formula, symmetry, system, theory, energy relative to the unstrained structure [meV/atom], average in-plane stress (tensile positive) [GPa]
ZrSiC2, No. 186, (0001) plane strained biaxially by -2.25%, vdW-DF2, 13.04, -6.823
In4NAs3, Amm2, -0.75% biaxial strain in the (001) plane, MACE-MPA-0 (machine-learned potential), 0.522, -0.437